Q: What does PET-OMAD-S+D3(BJ) (machine-learned potential) give for HfTeS4 (C2/m)?
A: The formation energy per atom is -0.90 eV per atom.

Q: What does DFT (PBEsol) give for chalcopyrite ZnSiAs2 (I-42d)?
A: The formation energy per atom is -0.17 eV per atom.
When it is measured, the formation enthalpy is -92.9 kJ/mol, or -0.241 eV/atom.

Q: What does SevenNet-l3i5 (machine-learned potential) give for ordered Sc0.75Al0.25N (I4/mmm) (biaxial ε∥ = -1%, (001) plane)?
A: The strain energy is 2.787 meV per atom and the mean in-plane stress σ∥ (positive = tensile) is -4.195 GPa.

Q: What does r2SCAN meta-GGA give for LiOsCl6 (P-1)?
A: The polycrystalline longitudinal elastic wave velocity vl is 3.007 km s⁻¹, the transverse sound velocity vt of the polycrystalline aggregate is 1.756 km s⁻¹ and the Debye temperature (elastic) is 204.5 K.

Task: estimate the r2SCAN meta-GGA result for Au5Al3 (Cmmm).
Answer: formation energy per atom -0.24 eV per atom

Q: What does HLE17 give for PbZn3STe3 (R3m)?
A: The directionally averaged hole effective mass (harmonic mean) is 0.414 m_e.

Q: What does r2SCAN meta-GGA give for Sr2Ag (I4/mcm)?
A: The mean atomic volume is 38.2 Å³/atom.

Q: What does r2SCAN meta-GGA give for ordered Si0.875Ge0.125 (I-42m)?
A: The elastic stiffness c33 is 163.7 GPa, the elastic stiffness c44 is 81.18 GPa, the Voigt-Reuss-Hill Poisson ratio ν_VRH is 0.210, the HV (empirical estimate) is 10.26 GPa, the polycrystalline longitudinal elastic wave velocity vl is 8.219 km s⁻¹ and the transverse sound velocity vt of the polycrystalline aggregate is 4.981 km s⁻¹.

Q: What does vdW-DF give for PbCl3 (Fm-3m)?
A: The density of states within about 0.4 eV of the Fermi energy is 1.652 states/eV per atom.

Task: estimate the r²SCAN+D3(BJ) result for PN2F5 (P1) (external pressure of 1.5 GPa).
Answer: theoretical minimum direct band gap 8.227 eV

Task: estimate the MGGAC result for SnPbGe2 (Pmc21).
Answer: density of states within about 0.2 eV of the Fermi energy 0.019 states/eV per atom

Q: What does PET-OMat-S (machine-learned potential) give for PtSi4C4Sn (P3m1)?
A: The mean atomic volume is 13.0 Å³/atom.

Q: What does mBJ give for GaAl2As3 (C2221)?
A: The theoretical minimum direct band gap is 2.176 eV.

Task: estimate the HSE06+D3(BJ) result for Hf3S3SeTe2 (P31m) (+1.12% [11-20]/[0001] shear strain).
Answer: theoretical electronic band gap 0.50 eV

Task: estimate the DFT (PBEsol) result for Mg2CdO3 (Immm).
Answer: mean atomic volume 10.7 Å³/atom

Q: What does PET-OMAD-S (machine-learned potential) give for FeCoAl2 (Fm-3m) (external pressure of 15 GPa)?
A: The GH is 144.7 GPa, the Young's modulus (Voigt–Reuss–Hill average) is 363.9 GPa, the elastic stiffness c11 is 387.6 GPa, the elastic stiffness c12 is 181.5 GPa, the elastic stiffness c44 is 181.6 GPa and the Voigt-Reuss-Hill Poisson ratio ν_VRH is 0.258.